Computed values

| formula | case | method | remark | shortest adsorbate–surface Hf–Ge distance [Å] | shortest adsorbate–surface Cl–Si distance [Å] | largest adsorption-induced change in Hf-Cl bond length [Å] |
|---|---|---|---|---|---|---|
| HfCl4 on bare, buckled-dimer Si0.5Ge0.5(100) with p(2×2) periodicity | associative (non-dissociative) adsorption at 0.82 nm⁻² | r2SCAN+rVV10 | one random arrangement of the alloy | 2.97 | 2.31 | 0.231 |